Rb<sub>2</sub>CdFCl<sub>3</sub> (space group No. 71), (010) surface, 12.9 Å slab by r2SCAN+D3(BJ)-ATM => surface energy per unit area 0.31 J m-2
HfGeSi<sub>2</sub>O<sub>8</sub> (space group No. 35), (010) surface, 9.5 Å slab by PBEsol => surface energy per unit area 1.17 J m-2
V<sub>5</sub>GaAl<sub>2</sub> (space group No. 139), (100) surface, 9.1 Å slab by r2SCAN+SOC (remark: doubtful: it includes the strain energy of another functional's geometry) => surface energy per unit area 2.13 J m-2
BaPdNiZn (space group No. 160), (11-20) surface, 6.5 Å slab by r2SCAN+rVV10 => surface energy per unit area 1.11 J m-2
Hf<sub>4</sub>NbC<sub>2</sub>N<sub>3</sub> (space group No. 8), (010) surface, 4.5 Å slab by r2SCAN+D3(BJ) => surface energy per unit area 2.11 J m-2
MnFe2Ni (space group P4mm), (110) surface, 6.9 Å film by MEAM (force field) => surface energy per unit area 2.04 J m-2
Ba<sub>2</sub>Ta<sub>2</sub>O<sub>7</sub> (space group No. 12), (110) surface, 18.6 Å slab by revTPSS (remark: doubtful: it includes the strain energy of another functional's geometry) => surface energy per unit area 0.40 J m-2
Ni<sub>5</sub>Ge (space group No. 65), (010) surface, 20.7 Å slab by PBEsol => surface energy per unit area 2.71 J m-2
PtGeTe (space group Pca21), (010) surface, 6.3 Å film by PET-MAD-S 1.6 (machine-learned potential) => surface energy per unit area 0.55 J m-2
Ca<sub>4</sub>Sn<sub>2</sub>N (space group No. 141), (001) surface, 21.5 Å slab by r²SCAN => surface energy per unit area 0.53 J m-2
pyrite-type PbO<sub>2</sub>, (110) surface, 3.8 Å slab by HSE12s (remark: doubtful: it includes the strain energy of another functional's geometry) => surface energy per unit area 0.74 J m-2
PtAu (space group P63/mmc), (10-10) surface, 14.5 Å film by r2SCAN+SOC => surface energy per unit area 1.17 J m-2
Zr<sub>3</sub>B<sub>4</sub> (space group No. 71), (100) surface, 8.0 Å slab by r²SCAN => surface energy per unit area 2.88 J m-2
MnNi<sub>2</sub>Ga<sub>3</sub> (space group No. 123), (110) surface, 5.8 Å slab by r²SCAN => surface energy per unit area 1.24 J m-2
AuZn5 (space group P-62m), (10-10) surface, 8.2 Å film by r2SCAN+SOC (remark: doubtful: it includes the strain energy of another functional's geometry) => surface energy per unit area 0.97 J m-2
Ca<sub>6</sub>ZnAl (space group No. 139), (100) surface, 5.3 Å slab by WC (remark: doubtful: it includes the strain energy of another functional's geometry) => surface energy per unit area 0.76 J m-2